compound	space group	system	theory	remark	isotropic ²⁹Si hyperfine coupling a [MHz]	axial ²⁹Si hyperfine coupling b (A∥ = a + 2b) [MHz]
sinoite (disilicon dinitride oxide)	-	silicon–oxygen divacancy (VSi–VO), charge 0, spin 1, about C1 symmetry, nucleus: Si with 1 O at 1.64 Å and 3 N at 1.71 to 1.74 Å, 4.55 Å from the atom with the most spin	r²SCAN on HSE06 geometries	the ground state is unsure; the isotropic part lacks core polarization	8.50	-0.98
quartz (silica)	P3₂21	substitutional Y on the Si site (YSi), charge 0, spin 1/2, about C1 symmetry, nucleus: Si with 4 O at 1.60 to 1.67 Å, 1.67 Å from the atom with the most spin	HSE06 hybrid DFT	the isotropic part lacks core polarization	38.7	-0.91
zinc-blende SiGe	F-43m	interstitial H next to interstitial O, an ordered alloy, charge 0, spin 1/2, about Cs symmetry, nucleus: Si with 4 Ge at 2.40 Å, 6.0 Å from the atom with the most spin, mean of 2 alike	DD-PBE0 on HSE06 geometries	this charge is never the stable one; the isotropic part lacks core polarization	-13.8	-2.15
4H-silicon carbide	-	substitutional Cl on the C site (ClC), 4H polytype, charge 0, spin 1/2, on the hexagonal site of C, about Cs symmetry, nucleus: Si with 4 C at 1.89 to 1.90 Å and 1 Si at 2.64 Å, 2.64 Å from the atom with the most spin	r²SCAN on HSE06 geometries	the isotropic part lacks core polarization	-22.3	-0.96
diamond cubic silicon	Fd3̄m	Sn-vacancy complex (VSi–SnSi), charge 0, spin 1, about D3d symmetry, nucleus: Si with 3 Si at 2.35 to 2.40 Å and 1 Sn at 2.86 Å, with the most spin, mean of 6 alike	HSE06 hybrid DFT	the ground state is unsure; the isotropic part lacks core polarization	-73.0	-11.4
β-silicon nitride	-	vacancy–Si defect pair (VN–SiN), charge -3, spin 1/2, on the N site with 3 Si at a mean 1.74 Å and the N site with 3 Si at a mean 1.74 Å, about C1 symmetry, nucleus: Si with 3 Si at 2.18 to 2.20 Å, part of the defect, 3.39 Å from the atom with the most spin	DD-PBE0 on HSE06 geometries	the isotropic part lacks core polarization	21.5	2.60